DFT results

a free-standing (101) slab of polar orthorhombic (Pca21) ZrO2 with 6 cation layers (polar axis [001], adsorbed species: OH⁻ (positive face) and H⁺ (negative face), 1 each per 37 Å²) was studied in one-shot HSE06 on r2SCAN+rVV10 orbitals and geometries (remark: this method missed its lab check; sensitive to the arrangement of H; the k-mesh can miss a band edge), where its bulk-based ionization potential (IP) of the positive polar face equals 7.01 eV and its IE from the bulk valence band edge (P⁻ face) equals 7.02 eV.
Within LAK on r2SCAN geometries, an In atom (bonded to 5 O; 3.76 Å from the defect) at interstitial H (charge -1; as H on metal; nearest metals In at 1.8 Å, Ga at 1.8 Å, In at 3.1 Å, Ga at 3.1 Å and In at 3.4 Å) in amorphous In-Ga-Zn oxide (In:Ga:Zn = 3:1:1) (remark: such values missed their lab check, which had only other elements; a learned potential made the glass; usually not the lowest form at this charge) is found to have a quadrupole coupling constant C_Q of ¹¹⁵In of 179 MHz.
A C atom (in C2H5; bonded to 2 H and C, and to 3 Ru of the surface) of the adsorbed product of the step ZnEt2 → ZnEt* + Et* on uncovered (0001) face of ruthenium (at a coverage of 0.99/nm²) was studied in r2SCAN ΔSCF on r2SCAN+rVV10 geometries (remark: not checked against measurements; the product may have lower forms), where its C 1s XPS chemical shift from C bound to 3 H and one C in gas-phase Zn(C2H5)2, with the work function of the surface before adsorption added equals -0.96 eV, its initial-state part of the C 1s shift (relative to C bonded to 3 H and C in gaseous ZnEt2, after adding the adsorbate-free surface's work function) equals 2.78 eV and its final-state (screening) part of the C 1s shift (relative to C bonded to 3 H and C in gaseous ZnEt2, after adding the adsorbate-free surface's work function) equals -3.74 eV.
Within HSE06 on r2SCAN geometries, a Zn atom (bonded to 5 O; 3.41 Å from the defect) at an O vacancy (charge 0; the missing O was bonded to 2 In and 2 Zn; nearest metals Zn at 1.7 Å, In at 2.2 Å, In at 2.6 Å, Zn at 3.0 Å and Ga at 3.1 Å) in a-InGaZnO (In:Ga:Zn = 1:1:2) (remark: such values missed their lab check; a learned potential made the glass) is found to have a nuclear quadrupole coupling constant C_Q of ⁶⁷Zn of 29.9 MHz.
Within PBEsol on HSE06 geometries, a germanium–silicon divacancy (V_Ge–V_Si) in zinc-blende SiGe (an ordered alloy, charge +1, spin 1/2, about Cs symmetry, nucleus: Si with 4 Ge at 2.40 to 2.41 Å, 3.92 Å from the atom with the most spin) is found to have a spin-up minus spin-down electron count in the atom's Voronoi cell of 0.032 electrons.
Within CCSD(T)//ωB97X-D3(BJ), gaseous RuI3 (name: ruthenium triiodide) (remark: not checked against measurements) is found to have an ionization energy without geometry relaxation of 8.35 eV and an adiabatic EA of 3.75 eV.
Within r2SCAN, Mo-doped In2O3 (Ia-3, 6.25% of In sites substituted, 1.9×10²¹ cm⁻³) (periodic array of neutral dopants, site beside 6 O, at the undoped r2SCAN lattice, site symmetry -3) (remark: not checked against measurements; another form is close in energy, and other methods may prefer it) is found to have a mean nearest-neighbour distance of molybdenum of 2.123 angstrom, a Mo off-centering distance of 0.00 angstrom, a magnetic moment per dopant atom of 2.81 μB, a mean nearest-neighbour distance at the substitution site in the pristine host of 2.183 angstrom, a direction-averaged linear strain of the lattice at zero stress of -0.094 % and a relative change in lattice parameter per unit dopant concentration of -0.49 Å^3.
an isolated pair of neutral Be and B atoms (lowest electronic state found, relative to the separate atoms) was studied in scalar-relativistic Hartree-Fock (remark: not checked against measurements), where its interatomic potential energy U(r) at r = 0.25 Å equals 387.2 eV, its interatomic potential energy U(r) at r = 0.3 Å equals 264.0 eV, its interatomic potential energy U(r) at r = 0.35 Å equals 185.6 eV, its interatomic potential energy U(r) at r = 0.4 Å equals 134.3 eV, its interatomic potential energy U(r) at r = 0.45 Å equals 100.1 eV and its interatomic potential energy U(r) at r = 0.5 Å equals 76.69 eV.
the reaction Ru(C4H6)(CO)(g) → Ru(C4H6)(g) + CO(g) (ligand: butadiene) was studied in ωB97M-V//ωB97X-D3(BJ) (remark: not checked against measurements), where its BDE(0 K) equals 2.06 eV.
N_O in amorphous In-Zn oxide (In:Zn = 2:1) (at an O site with original Zn–O bonds of 1.94 and 2.03 Å and In–O bonds of 2.19 and 2.20 Å) was studied in DD-PBE0 (remark: a learned potential made the glass; not checked against measurements, and a related check on crystals missed; one site in one model), where its (+/-) transition level below the conduction band equals 0.76 eV and its (+/-) transition level above the valence band equals 1.78 eV.
gaseous Mo(OAc)2 (name: bis(acetato)molybdenum) was studied in ωB97M-V//ωB97X-D3(BJ) (remark: not checked against measurements), where its ionization energy without geometry relaxation equals 7.96 eV, its adiabatic ionisation potential (AIP) equals 7.28 eV and its electron affinity (vertical) equals 0.22 eV.
Within r2SCAN+rVV10, (2,4-dimethylpentadienyl)(ethylcyclopentadienyl)ruthenium adsorbed on a full inhibitor layer of bis(dimethylamino)dimethylsilane (bound by SiMe2(NMe2)2 → SiC4H12N* + C2H6N*; 1.1 per nm²) on TiN(100) (clean surface) (A = 1.78 nm² per cell) (remark: not checked against measurements; its electronic state is in doubt) is found to have an energy of molecular adsorption, with negative values meaning bound of -0.74 eV.